First-principles data

crystal; symmetry; theory; result
HfTa2Cr8Al; #156; r2SCAN; "closest Cr–Cr contact distance 2.38 Å; nearest-neighbour bond length d(Ta–Cr) 2.80 Å; nearest-neighbour bond length d(Cr–Al) 2.82 Å; nearest-neighbour bond length d(Hf–Cr) 2.85 Å"
Ho(CH3ON)2(HCO2)3; C2; r2SCAN; "C11 82.3 GPa; C12 32.7 GPa; C13 29.3 GPa; C22 45.2 GPa; C23 26.4 GPa; C33 68.8 GPa"